Computed values

CdF₄Ni (Cmmm, #65) / DFT-PBEsol / mean electron effective mass 1.26 m_e